Simulation summary

Crystal, Case, Method, Remark, A_iso(⁴³Ca) [MHz], Anisotropic ⁴³Ca hyperfine constant b (A∥ = a + 2b) [MHz]
sapphire (aluminum oxide), "pair made of calcium replacing aluminum and calcium replacing aluminum, charge -1, spin 1/2, about C1 symmetry, nucleus: Ca with 6 O at 2.05 to 2.40 Å, part of the defect, 2.22 Å from the atom with the most spin", PBEsol on HSE06 geometries, the isotropic part lacks core polarization, 3.05, -0.76
m-hafnia, "pair made of carbon replacing oxygen and calcium replacing hafnium, charge 0, spin 1, on the O site with 3 Hf at a mean 2.08 Å, about C1 symmetry, nucleus: Ca with 6 O at 2.16 to 2.36 Å and 1 C at 2.42 Å, part of the defect, 2.42 Å from the atom with the most spin", r²SCAN on HSE06 geometries, the isotropic part lacks core polarization, 0.06, -1.21